Computed values

surface reaction CH3CH2I_ads → C2H5_ads + I_ads on Ir(111) with 11.6 × 10¹⁴ cm⁻² of preadsorbed F, simulation cell of 1.03 nm² in the surface plane; rev-vdW-DF2 (remark: this method missed its lab check on clean surfaces' barriers); activation barrier from the adsorbed reactant: 0.43 eV; reverse activation barrier from the separately adsorbed products: 1.65 eV; energy of the transition state less that on the clean surface, both relative to the gas: -0.99 eV
N2O* → NO* + N*, Ru(0001), 1.9 chd nm⁻² precoverage, 1.59 nm² cell, chd: 1,3-cyclohexadiene; optB88-vdW//rev-vdW-DF2 (remark: the same calculation in rev-vdW-DF2 missed its lab check on clean surfaces' barriers); activation barrier from the adsorbed reactant: 0.14 eV; reverse activation barrier from the separately adsorbed products: 2.13 eV; energy of the transition state relative to the gas-phase reactant: -1.39 eV
reaction HfH(cyclo[CCHCHCHCH])Cp(NH)* → Hf(cyclo[CCHCHCHCH])Cp(NH)* + H* on Hf/N-terminated HfN(100); RPBE//rev-vdW-DF2; activation barrier from the adsorbed reactant: 0.76 eV
H elimination from Mo((CH3)3CN)2(N(CH3)2)2* to Mo((CH3)3CN)2(CH3NCH2)(N(CH3)2)* + H* on the Mo(321) slab precovered by 5.4 CH3 species per nm², simulation cell of 1.67 nm² in the surface plane; r2SCAN+rVV10//rev-vdW-DF2 (remark: the same calculation in rev-vdW-DF2 missed its lab check on clean surfaces' barriers; the layer rearranges into a higher form than its reference, and a lower one may exist; an adsorbed state may be short-lived; the barrier may be far too high, as the path may not begin at the reactant's lowest pose; the search may have missed a lower arrangement of the layer); activation barrier from the adsorbed reactant: 1.10 eV
reaction Co(Me-amd)2* → Co(Me-amd)* + Me-amd* on Si-terminated CoSi2(111) precovered with 16.1 Si per nm², 1.49 nm² cell, Me-amd: N,N'-dimethylacetamidinate; optB88-vdW//rev-vdW-DF2 (remark: the same calculation in rev-vdW-DF2 missed its lab check on clean surfaces' barriers; the saddle has no imaginary mode on a rigid slab); activation barrier from the adsorbed reactant: 0.75 eV; energy of the transition state relative to the gas-phase reactant: -3.20 eV
reaction Cu(hfac)(cod)* → Cu(hfac)* + cod* on Al-terminated θ-CuAl2(001) precovered with 21.9 Cu per nm², 1.83 nm² cell, cod: 1,5-cyclooctadiene, hfac: hexafluoroacetylacetonate; RPBE//rev-vdW-DF2 (remark: the surface itself rearranges; the layer rearranges into a lower form than its reference; an adsorbed state may be short-lived; it may split as it lands; the barrier may be far too high, as the path may not begin at the reactant's lowest pose; counts from the reactant's rearranged layer; the top may be too high, as its layer is in a higher form than the reactant's; the layer is metastable; only an estimate, as no saddle converged; the reactant is unbound in this method, so this means little); activation barrier from the adsorbed reactant: 0.41 eV
surface reaction SiBrCl2(ads) → SiCl2(ads) + Br(ads) on ScSi(010) with mixed Sc/Si termination (c < a < b); rev-vdW-DF2 (remark: this method missed its lab check); activation barrier from the adsorbed reactant: 0.09 eV
reaction RhCp(CO)2* → Rh(CO)2* + (Cp)* on Rh(100); rev-vdW-DF2 (remark: this method missed its lab check; an adsorbate's ring lies on the surface, and has nearly left its metal); activation barrier from the adsorbed reactant: 0.27 eV
the reaction MoO2Br2* → MoO2Br* + Br* on Mo/Si-terminated tetragonal MoSi2(110); optB88-vdW//rev-vdW-DF2 (remark: the same calculation in rev-vdW-DF2 missed its lab check; it probably has a faster way to split); activation barrier from the adsorbed reactant: 0.21 eV; energy of the transition state relative to the gas-phase reactant: -3.77 eV
the reaction dmap* → CH3N(CH3)CH2C(CH3)O* + H* on Al/Ni-terminated NiAl(110) precovered with 6.4 O per nm², 0.94 nm² cell, dmap: 1-dimethylamino-2-propoxide; RPBE//rev-vdW-DF2 (remark: the barrier may be too high, as the path starts above the reactants' lowest state; the surface itself rearranges; the search may have missed a lower arrangement of the layer); activation barrier from the adsorbed reactant: 1.26 eV; energy of the transition state less that on the clean surface, both relative to the gas: -0.51 eV
the reaction SiH3N(CH3)2* → SiH2N(CH3)2* + H* on Si-terminated MnP-type RhSi(011) (axes b < a < c) precovered with 3.8 PF3 per nm², 1.58 nm² cell; r2SCAN+rVV10//rev-vdW-DF2 (remark: the same calculation in rev-vdW-DF2 missed its lab check on clean surfaces' barriers; the layer rearranges into a higher form than its reference, and a lower one may exist; an adsorbed state may be short-lived; it may split as it lands); activation barrier from the adsorbed reactant: 0.04 eV
NiN* + * → Ni* + N* on Al-terminated Ni2Al3(10-11), with * a surface site; RPBE//rev-vdW-DF2 (remark: the saddle has no imaginary mode on a rigid slab; the saddle is mainly another motion than the bond's breaking; the top lies below the separated reactants or products); activation barrier from the adsorbed reactant: -0.02 eV
surface reaction CH3CH(CH3)CH3* → CH3CH(CH2)CH3* + H* on aluminum-terminated D023-ZrAl3(110); RPBE//rev-vdW-DF2 (remark: the reactant is unbound in this method, so this means little); activation barrier from the adsorbed reactant: 1.56 eV
reaction cyclo[C(CHCH)CHCHCHCH]* → CHCHCHCHCCHCH* on Ni/Si-terminated NiSi(010) (axes b < a < c); rev-vdW-DF2 (remark: this method missed its lab check); activation barrier from the adsorbed reactant: 1.14 eV
Al(CH3CH(CH2)CH3)F* and F* formation from Al(CH3CH(CH2)CH3)F2* on the RuAl(110) surface terminated by aluminum and ruthenium; optB88-vdW//rev-vdW-DF2 (remark: the same calculation in rev-vdW-DF2 missed its lab check; the top lies below the separated reactants or products); activation barrier from the adsorbed reactant: 0.45 eV; energy of the transition state relative to the gas-phase reactant: -1.45 eV
Al(C2H5)3I* → Al(C2H5)3* + I* on η2-CuAl(001) (Al/Cu-terminated, axis convention b < c < a); r2SCAN+rVV10//rev-vdW-DF2 (remark: the same calculation in rev-vdW-DF2 missed its lab check; only an estimate, as no saddle converged); activation barrier from the adsorbed reactant: 0.69 eV
reaction Pt(CH3)2(CO)2* → Pt(CH3)(CO)2* + CH3* on Si-terminated PtSi(011) (axes b < a < c) precovered with 5.7 Cl per nm², simulation cell of 1.58 nm² in the surface plane; RPBE//rev-vdW-DF2 (remark: the surface itself rearranges; the reactant is unbound in this method, so this means little); activation barrier from the adsorbed reactant: 3.30 eV
the reaction Si2Cl6* → 2 SiCl3* on Si-terminated C54-TiSi2(111) precovered with 8.8 Si per nm², 1.36 nm² cell; RPBE//rev-vdW-DF2 (remark: DFT didn't follow the whole path; the reactant is unbound in this method, so this means little); activation barrier from the adsorbed reactant: 1.59 eV
reaction Ta(NH3)(Cp)* → Ta(NH2)(Cp)* + H* on N-terminated ε-TaN(10-11); RPBE//rev-vdW-DF2 (remark: the barrier may be far too high, as the path may not begin at the reactant's lowest pose); activation barrier from the adsorbed reactant: 0.39 eV